When ThNa<sub>2</sub>F<sub>6</sub>(10-10) surface (P-62m, #189) (10.4-Å-thick slab) is calculated with r2SCAN+D4 (remark: doubtful: it includes the strain energy of another functional's geometry), the surface energy is 0.38 J/m².

When a neutral C-on-Si antisite (site 4 of 6) in Si2GeC (P1) (36-atom cell) is calculated with DFT-PBEsol, the largest shift of a host atom is 0.430 Å.

We ran PET-OMat-S (machine-learned potential) on hexagonal antiperovskite Ba<sub>3</sub>NSb(11-20) surface (15.2-Å-thick slab) and found that its surface energy is 0.32 J/m².

We ran r2SCAN+rVV10 on the (100) surface of Ti2PtNiSi2 (Pmn21) (5.6 Å film) and found that its work function is 4.62 eV.

When a Ga<sub>Pd</sub> center in PdCdLi<sub>2</sub> (Fm-3m, #225) (on 1 of 8 sublattice sites) is calculated with DFT-r2SCAN, the lattice constant a is 6.229 Å and the change in volume per atom is 1.214 %.

When PbSn<sub>2</sub>Cd<sub>3</sub>Au<sub>9</sub> (R3, #146) is calculated with MACE-MPA-0 (machine-learned potential), the shear modulus (Hill average) is 9.84 GPa, the Young's modulus (Hill average) is 28.18 GPa, the highest zone-centre vibration of the computed cell is 130.8 cm⁻¹, the Poisson's ratio (Hill average) is 0.432, the longitudinal speed of sound in a polycrystal is 2.553 km/s and the transverse speed of sound in a polycrystal is 0.883 km/s.

When the (100) surface of SiSn (Imm2) (4.2 Å film, hydrogen-capped) is calculated with DFT-r2SCAN, the distance between the film's outermost nuclei other than H is 2.421 Å and the shortest distance between two atoms other than H is 2.332 Å.

We ran HSE06@PBE on Cd<sub>2</sub>BeSSe<sub>2</sub>(010) surface (Imm2, #44) (18.4-Å-thick slab) and found that its theoretical smallest direct gap is 2.047 eV.

We ran DFT (LDA) on PtPd(100) surface (P4/nmm, #129) (4.1-Å-thick slab) and found that its mean distance to the nearest neighbour is 2.619 Å, its distance between the film's outermost nuclei is 2.646 Å and its shortest distance between two atoms is 2.528 Å.

When a Cu<sub>i</sub><sup>0</sup> center in CuP<sub>2</sub> (P2<sub>1</sub>/c, #14) (phosphorus-rich, 24 atoms/cell) is calculated with PET-OMat-S+D3(BJ) (machine-learned potential), the defect formation energy is 1.77 eV.

When CaC2-type LaC<sub>2</sub>(001) surface (13.1-Å-thick slab) is calculated with DFT (LDA), the work function is 4.38 eV.

Experimentally, Si3N4 (amorphous) has a band gap of 5.0 eV (approximate value). When beta-Si<sub>3</sub>N<sub>4</sub> is calculated with DFT-HSE06, the theoretical band gap is 5.71 eV.